Computed values

BaSn2S3 [Pm] by r2SCAN+rVV10 => formation energy relative to the convex hull 53 meV/atom, cohesive energy 4.22 eV atom⁻¹, density 4.88 g/cm³, formation energy with SOC -1.145 eV atom⁻¹; vs measured: BaSn2S3 (β, orthorhombic): density 4.819 g/cm³ (powder, experimental, below X-ray density)